First-principles data

Formula  Symmetry  System  Theory  Remark  Result
bare anatase TiO₂ (101) slab  -  etch step (*F)(*O)TiF3 → the surface without it + TiF4(g) (TiF4 leaving; once the site has reacted with 4 HF), A = 1.16 nm² per surface cell  HSE06-D3(BJ)//r2SCAN+rVV10  not checked against measurements; the products lie above the transition state; the saddle covers only part of the step  forward activation barrier from an intermediate state 0.37 eV; overall barrier height with desorption, max(E_j − E_i) for state j after state i 1.74 eV
unsupported 2-cation-layer Hf₀.₅Zr₀.₅O₂ (001) slab cleaved from the monoclinic P21/c phase  -  Hf planes alternating with Zr planes, H₂O coverage: 2 per 27 Å² cell on each face  r2SCAN+rVV10  not checked against measurements; sensitive to the arrangement of H  layer-resolved ECoN, cation layer 1 from the higher-E_vac surface 6.6; layer-resolved ECoN, cation layer 2 from the higher-E_vac surface 6.4
aminated monoclinic HfO2(001), with 3.8 bridging NH2 and 3.8 bridging OH per nm²  -  Cl atom (in Cl3Hf; bonded to Hf; accepting an H bond from N; one of 2 alike) of the adsorbed product of the step N-H* + HfCl4 → N-HfCl3* + HCl, coverage 0.95 per nm²  r2SCAN ΔSCF on r2SCAN+rVV10 geometries  not checked against measurements; the surface is metastable, as it has a lower form; the product may have lower forms  Cl 2p3/2 core-level shift with respect to Hf-bound Cl in gaseous HfCl₄ -3.41 eV; Cl 2p3/2 BE shift, initial-state part (reference: Cl bonded to Hf in gas-phase HfCl₄) -2.27 eV; Cl 2p3/2 core-level shift minus its initial-state part, relative to Cl bonded to Hf in gas-phase HfCl₄ -1.14 eV
GaSb-I  -  Ge atom occupying a Sb lattice site (Ge_Sb), q = -1, defect density 1×10²⁰ cm⁻³, without phonon-carrier scattering  HSE06 (partly with r2SCAN force constants) + T-matrix and Boltzmann transport  the same calculation in r2SCAN missed its lab check on dopants that give free carriers; the defect's scattering is probably a little low  LTC at 300 K with a 20 nm boundary MFP 4.45 W m-1 K-1; LTC at 300 K with a 100 nm boundary MFP 10.3 W m-1 K-1; LTC at 300 K with a 1000 nm boundary MFP 22.0 W m-1 K-1
electron-induced dipolar dissociation of gaseous (CuBr)2 to CuBr⁺ + CuBr⁻  -  -  PBE0-D3(BJ)//ωB97X-D3(BJ)  not checked against measurements  minimum energy thermochemically required for the reaction at 0 K 10.34 eV
single Li atom on freestanding 1H-MoS₂ monolayer with one S vacancy in the top S layer  -  where the adatom comes to rest from above, 2D periodic sheet model with 80 atoms  HSE06+rVV10 on r2SCAN+rVV10 geometries  -  E_HOMO vs. vacuum level on the side with the atom -5.49 eV; lowest unoccupied level relative to vacuum on the atom side -4.31 eV
amorphous SiO2 with 4.1 OH per nm²  -  reaction Mo(CO)6 → Mo(CO)5* + CO at a full inhibitor layer of trimethoxy(phenyl)silane (bound by SiPh(OMe)3 + H* → SiC8H11O2* + CH4O; 2.1 per nm²), 1.45 nm² cell, gas at 10 Pa  transition-state theory on r2SCAN+rVV10  not checked against measurements; from a constrained structure, not a true saddle; one patch of a glass that a learned potential made; the slab has a lower form; with estimated vibrations  log10 of the forward prefactor in s⁻¹ at 250 °C, with the adsorbed state as the initial state 12.1; log k (base 10, k in s⁻¹) for the surface reaction from the adsorbed state at 250 °C -4.9
the reaction Rh(MeCp)(chd)* → Rh(cyclo[CH2CHCHCHCHCH])(MeCp)* + H* on Rh(211)  -  chd: 1,3-cyclohexadiene  optB88-vdW//rev-vdW-DF2  this method puts whole depositions too far uphill; a bond is so stretched that an adsorbate may be little more than its pieces  ΔE of reaction with adsorbates at infinite separation -2.05 eV
dissociative electron ionisation of an isolated HfOBr molecule into HfBr⁺, atomic oxygen and 2 outgoing electrons  -  -  CCSD(T)//ωB97X-D3(BJ)  not checked against measurements  minimum energy thermochemically required for the reaction at 0 K 14.52 eV
fcc Ir(110) slab with one N adsorbate atom per surface supercell  -  A = 125 Å² per surface cell  r2SCAN  not checked against measurements  share of surface-reflected electrons that conserve k∥ 0.76; interband reflection fraction for electrons 0.31
wurtzite GaN with Sr on 25% of the cation sites and Sn on 25% of the cation sites  -  stress-free, one quasi-random Ga24Sr12Sn12N48 cell  r2SCAN+rVV10  -  mean Bader net atomic charge on gallium 1.62 e; mean Bader net atomic charge on strontium 1.45 e; mean Bader net atomic charge on tin 1.94 e; mean Bader net atomic charge on nitrogen -1.66 e
a-Si₃N₄ with an areal density of 4.3 per nm² for NH₂ and 4.3 per nm² for NH  -  reaction [C2F3O2]* + HfCp(NMe2)3 → NMe2* + [C2F3O2]Hf(C5H5)(NMe2)2 (HfCp(NMe2)3 = (cyclopentadienyl)tris(dimethylamido)hafnium) at a full inhibitor layer of CF3COOH (bound by CF3COOH + NH2* → C2O2F3* + NH3; 3.4 per nm²), less one molecule per cell,, slab cell with a surface area of 1.16 nm²  r2SCAN+rVV10  an unconfirmed saddle; one patch of a glass that a learned potential made; the slab has a lower form  reacting Hf–O bond distance at the saddle point 4.17 Å; reacting N–Si bond distance at the saddle point 2.83 Å; reacting Hf–N bond distance at the saddle point 2.18 Å; reacting O–Si bond distance at the saddle point 1.80 Å
the reaction Ru(CH3C(O)CHC(CH2)O)(acac)2* → Ru(acac)2* + CH3C(O)CHC(CH2)O* on Ru(0001) precovered with 15.7 Si per nm²  -  1.59 nm² cell, acac: acetylacetonate  optB88-vdW//rev-vdW-DF2  this method puts whole depositions too far uphill; the search may have missed a lower arrangement of the layer  ΔE of reaction with adsorbates at infinite separation -2.16 eV
V_O in a-In-Ga-O (In:Ga = 1:2)  -  180-atom supercell, sample 6  HSE06 + transition-state theory with r2SCAN prefactors  a learned potential made the glass; not checked against measurements; corrected for the glass's own relaxation  log10 of the defect diffusion coefficient in cm²/s for charge state +2 at 100 °C -22.2; log10 of the defect diffusion coefficient in cm²/s for charge state +2 at 200 °C -17.6; log10 of the defect diffusion coefficient in cm²/s for charge state +2 at 300 °C -14.7; log10 of the defect diffusion coefficient in cm²/s for charge state +2 at 400 °C -12.6
CH₃NC(CH₃)NCH* → CH₃NC(CH₃)NC* + H* on Co/Si-terminated CoSi(100)  -  -  harmonic transition-state theory on optB88-vdW//rev-vdW-DF2  the same calculation in rev-vdW-DF2 missed its lab check on barriers; the saddle has no imaginary mode on a rigid slab; a much lower path may exist  base-10 logarithm of the forward reaction rate constant in s⁻¹ at 200 °C 1.5; base-10 logarithm of the forward reaction rate constant in s⁻¹ at 300 °C 3.5; base-10 logarithm of the forward reaction rate constant in s⁻¹ at 400 °C 4.9; common logarithm of the rate constant of the back reaction in s⁻¹ per site, at 300 °C and unit coverages 6.9
Al₀.₇₅Sc₀.₂₅N in the flat-layer P6_3/mmc-type hexagonal structure (planarity imposed), 4.17% of cation sites occupied by In  -  zero external stress, random alloy modelled by one Al₃₄Sc₁₂In₂N₄₈ SQS  r2SCAN  not checked against measurements  energy relative to the wurtzite phase 152.0 meV per formula unit
tetragonal rutile SnO₂  -  Sc atom occupying a Sn lattice site (Sc_Sn), defects of charge -1 at 1×10²⁰ cm⁻³, no scattering by free electrons or holes, mean over crystal directions  PBEsol (partly with r2SCAN force constants) + T-matrix and Boltzmann transport  the same calculation in r2SCAN missed its lab check on dopants that give free carriers; the defect's scattering is probably a little low  phonon thermal conductivity at 200 K 54.5 W m-1 K-1; phonon thermal conductivity at 400 K 25.0 W m-1 K-1; phonon thermal conductivity at 600 K 16.0 W m-1 K-1
tetragonal (P42/nmc) ZrO2 with Sc on 6.25% of the cation sites, compensating vacancies on 1.56% of the O sites and uncompensated vacancies on 1.56% of the O sites  -  stress-free, one quasi-random Zr30Sc2O62 cell  HSE06  not checked against measurements  theoretical bandgap energy (counting any defect levels) 2.14 eV
Ta(CO)₄* on Al-terminated Al₃Ta(110)  -  -  optB88-vdW//rev-vdW-DF2  the same calculation in rev-vdW-DF2 missed its lab check  formation energy taking Ta(s), CH₄(g), H₂O(g) and H₂(g) as the reference states 5.71 eV
AlN(0001) with adsorbed H  -  reaction NH3(g) + H* → NH2* + H2(g) (exchange with a surface group; the molecule's H atom bonds to the surface group's H atom, and the rest of the molecule stays on the surface) at a surface Al atom, H adatoms at 0.75 per surface atom, 1.00 nm² cell  transition-state theory on r2SCAN+rVV10  not checked against measurements  base-10 logarithm of the rate constant (s⁻¹) at 1100 °C, with the adsorbed state as the initial state 8.2; base-10 logarithm of the rate constant (s⁻¹) at 1350 °C, with the adsorbed state as the initial state 9.0; base-10 logarithm of the rate constant (s⁻¹) at 1600 °C, with the adsorbed state as the initial state 9.6
nitrogen substituting for oxygen in amorphous InGaZnO₄  -  O site originally coordinated by three In at 2.05, 2.06 and 2.12 Å, Fermi level at the CBM, relative to ½N₂ and ½O₂  HSE06  a learned potential made the glass; not checked against measurements, and a related check on crystals missed; a single hole may be bound too weakly; one site in one model  charged-state formation energy (q = 0) 4.63 eV
gas-phase ligand exchange RuCp2 + Al(CH3)3 → Ru(CH3)Cp + Al(CH3)2Cp  -  -  PBE0-D3(BJ) on a saddle from the learned potential OrbMol-v2  not checked against measurements; DFT didn't confirm this saddle  electronic energy of the transition state for step 1 of 2 on the singlet pathway relative to the separated reactants 136.7 kJ mol⁻¹
loss of F⁻ from WF₅Cl on gas-phase electron attachment to leave neutral WF₄Cl  -  -  ωB97M-V//ωB97X-D3(BJ)  not checked against measurements  minimum energy thermochemically required for the reaction at 0 K 1.19 eV
bulk solid In₂O₃  Ia-3  etch reaction 1/2 In2O3(s) + 3 HCl(g) + PEt3(g) → InCl3(PEt3)(g) + 1.5 H2O(g)  RPBE//r2SCAN+rVV10  only r2SCAN+rVV10 has a lab check's verdict; the last uptake includes an O atom's return to its site  overall reaction energy per atom removed -2.37 eV
gaseous FeBr2(CO)  -  name: dibromo(carbonyl)iron  ωB97M-V//ωB97X-D3(BJ)  -  weight of Fe-centered 3d orbitals in the relaxed anion's excess-electron orbital 59 %; weight of C-centered 2p orbitals in the relaxed anion's excess-electron orbital 16 %; weight of Br-centered 4p orbitals in the relaxed anion's excess-electron orbital 12 %; weight of O-centered 2p orbitals in the relaxed anion's excess-electron orbital 10 %; rms radius of the added electron's orbital at the anion equilibrium geometry 1.7 Å
homogeneous gas reaction BCl₃ + SiCl₃ → BCl₂ + SiCl₄ (abstraction route)  -  -  ωB97M-V//ωB97X-D3(BJ)  -  Eckart tunneling coefficient of the highest-lying transition state at 100 °C 1; Eckart tunneling coefficient of the highest-lying transition state at 200 °C 1; Eckart tunneling coefficient of the highest-lying transition state at 300 °C 1; Eckart tunneling coefficient of the highest-lying transition state at 400 °C 1
Cu2O(100) with 5.6 bridging OH per nm² (a model of copper's native oxide)  -  reaction [C6H6N]* + MoCl5 → Cl* + [C6H6N]MoCl4 at a full inhibitor layer of aniline (bound by aniline + OH* → C6H6N* + H2O; 4.2 per nm²), 1.43 nm² cell, gas at 10 Pa  transition-state theory on optB88-vdW//r2SCAN+rVV10  not checked against measurements; a surface atom is drawn up, over an unknown barrier; from a constrained structure, not a true saddle; in the adsorbed product the ligand only bridges to the surface; its electronic state is in doubt; other bonds change too; the adsorbed precursor is ionized, so this holds only at about one per cell; with estimated vibrations  log10 of the net rate per site in s⁻¹ at 250 °C, for this reaction in the absence of competing ones -13.5; log10 of the net rate per site in s⁻¹ at 400 °C, for this reaction in the absence of competing ones -10.5; log10 of the net rate per site in s⁻¹ at 550 °C, for this reaction in the absence of competing ones -8.5
the gas-phase dissociation Ge(allyl)2 → Ge(allyl) + allyl  -  -  r2SCAN-D4//ωB97X-D3(BJ)  not checked against measurements  bond dissociation energy (BDE) at 0 K 1.77 eV
nickel silicide NiSi  Pnma, no. 62  Fe atom occupying a Si lattice site (Fe_Si)  RPBE + defect scattering theory  not checked against measurements; the functionals differ widely  Tr(Δρ_0)/(3c) (c → 0) 15.7 μΩ cm per at.%
diamond-cubic Ge  -  S-H pair (S_Ge–Hᵢ), at the measured lattice, charge +1, atom: Ge with 1 S at 2.39 Å and 3 Ge at 2.43 to 2.47 Å, 2.4 Å from the defect  r2SCAN ΔSCF  such values missed their lab check; one k-point can split like atoms by about 0.3 eV  initial-state component of the germanium 2p XPS chemical shift, referenced to the defect-free host 0.72 eV
isolated neutral Ne–Nb atom pair  -  lowest-lying state found, taken as positive with the positive pole at Nb  scalar-relativistic r2SCAN  -  dipole moment at R = 0.5 Å -4.10 D; dipole moment at R = 0.6 Å 0.66 D; dipole moment at R = 0.7 Å 0.94 D; dipole moment at R = 0.8 Å 0.12 D; dipole moment at R = 0.9 Å -1.05 D; dipole moment at R = 1 Å -1.75 D
F-loss channel forming MoHF⁻ in DEA to gaseous MoHF₂  -  -  CCSD(T)//ωB97X-D3(BJ)  not checked against measurements  minimum energy thermochemically required for the reaction at 0 K 4.03 eV